DFT results

Q: What does B3LYP-D4/C-PCM with 12 explicit outer waters give for the monocation [Ca(HO2)(H2O)6]⁺ in water solution (dodecahedral, singlet, ligand bound by 1 O and 1 OH, protonated at coordinated O; ligand, in any protonation state: peroxide)?
A: The mean bond length from Ca to the ligand's O is 2.349 Å, the mean bond length from Ca to the ligand's OH is 2.482 Å, the mean bond length from Ca to water is 2.491 Å, the number of hydrogen bonds donated to the outer waters is 13 and the number of hydrogen bonds accepted from the outer waters is 5.